DFT results

crystal; symmetry; theory; remark; result
In0.1875Ga0.8125As0.25Sb0.75/AlSb0.875As0.125 heterojunction, pseudomorphic on GaSb(001); -; HSE06+SOC; -; "electron barrier from the first layer into the second 0.770 eV; hole barrier from the first layer into the second 0.425 eV; theoretical first layer's gap 0.313 eV; theoretical second layer's gap 1.51 eV"
MoSi2 (110) (I4/mmm) on ScF3 (110) (Pm-3m), lattice match 2; -; r2SCAN+rVV10; -; "shortest distance across 2.20 Å; interface dipole -1.99 eV"
Fm-3m NaCl(100) on Imma SiB3(110); -; r2SCAN+rVV10 with HSE06 band edges; -; "valence offset (film less substrate) -4.03 eV; conduction offset (film less substrate) 0.471 eV"
R-3 Ba2BiSbO6(01-12) on P4mm PbTiO3(210); -; r2SCAN+rVV10; -; shortest distance across 1.81 Å
FeRh (110) (Pm-3m)/ZnS (110) (F-43m) interface; -; r2SCAN+rVV10 with HSE06 band edges; this method failed a lab check: a barrier's change between two metals on one substrate; "electron barrier 1.07 eV; hole barrier 2.34 eV"
AuIr in contact with HfSiO4; -; r2SCAN meta-GGA; "a learned potential made the glass; this method failed a lab check: effective work function on HfO₂"; effective work function 5.03 eV
CdIn2GeN4; I-42m; HSE06 with spin-orbit coupling where it matters, over all directions; -; mean electron mass 0.12 m_e
Pm-3m HoMg(100) on Fddd TiSi2(111); -; r2SCAN+rVV10; -; "work of separation 3.17 J/m²; shortest distance across 2.72 Å; contact potential -1.53 eV"
GeS (100) (Pnma) on MoTe2 (0001) (P63/mmc); -; r2SCAN+rVV10; -; "work of separation 0.343 J/m²; shortest distance across 3.57 Å; interface dipole 0.0775 eV"
Dy2O3 (110) (Ia-3) on Cu3NbS4 (110) (P-43m); -; r2SCAN+rVV10; -; "work of separation 1.30 J/m²; shortest distance across 1.84 Å; interface dipole -2.76 eV"
MoSi2 (001) (I4/mmm) on CaSnO3 (001) (Pnma); -; r2SCAN+rVV10; -; "shortest distance across 1.61 Å; interface dipole 0.798 eV"
LuS (100) (Fm-3m)/ZnS (100) (F-43m) interface; -; r2SCAN+rVV10 with HSE06 band edges; this method failed a lab check: a barrier's change between two metals on one substrate; "electron barrier 0.194 eV; hole barrier 3.21 eV"
Li2ZrF6 (10-11) (P-31m) on BiVO4 (110) (C2/c); -; r2SCAN+rVV10; -; "work of separation 0.608 J/m²; shortest distance across 2.17 Å; interface dipole 1.98 eV"
Mg2Ta2O7 deposited on GaN; -; r2SCAN with hybrid band edges; "a learned potential made the glass; this method failed a lab check: barrier for electrons"; electron barrier 1.67 eV
CsK3Ge9; I4mm; r2SCAN meta-GGA; -; bulk modulus 14 GPa
PdAs2 (110) (Pa-3)/BaSnO3 (110) (Pm-3m) interface, lattice match 2; -; r2SCAN+rVV10 with HSE06 band edges; this method failed a lab check: a barrier's change between two metals on one substrate; "electron barrier -0.0955 eV; hole barrier 2.68 eV"
Na3As (0001) (P63/mmc) grown on SrZrO3 (100) (Pm-3m); -; r2SCAN+rVV10 with HSE06 band edges; -; "valence offset (film less substrate) 2.65 eV; conduction offset (film less substrate) -1.48 eV"
BaF2 (110) (Fm-3m) grown on CuGaSe2 (110) (I-42d); -; r2SCAN+rVV10 with HSE06 band edges; -; "valence offset (film less substrate) -4.25 eV; conduction offset (film less substrate) 3.22 eV"
BN (0001) (P63/mmc) grown on AlSb (111)B (F-43m), lattice match 2; -; r2SCAN+rVV10 with HSE06 band edges; -; "valence offset (film less substrate) -3.25 eV; conduction offset (film less substrate) 0.712 eV"
ErIr2Pt(112) slab; P4/mmm; DFT (PBEsol); -; surface energy 2.24 J/m2
Fm-3m SrO(100) on P4/n SrBr2(001); -; r2SCAN+rVV10 with HSE06 band edges; -; "valence offset (film less substrate) 1.30 eV; conduction offset (film less substrate) 0.571 eV"
Al0.625In0.375As/Ga0.8125In0.1875Sb heterojunction, pseudomorphic on In0.75Al0.25As(110); -; HSE06+SOC; -; "electron barrier from the first layer into the second 0.207 eV; hole barrier from the first layer into the second -1.07 eV; theoretical first layer's gap 1.25 eV; theoretical second layer's gap 0.382 eV"
LiF (100) (Fm-3m) on Nd2O3 (0001) (P-3m1); -; r2SCAN+rVV10; -; "work of separation 0.486 J/m²; shortest distance across 2.05 Å; interface dipole -0.516 eV"
NaF (100) (Fm-3m) on GeF2 (011) (P212121); -; r2SCAN+rVV10; -; "work of separation 0.341 J/m²; shortest distance across 2.10 Å; interface dipole -0.552 eV"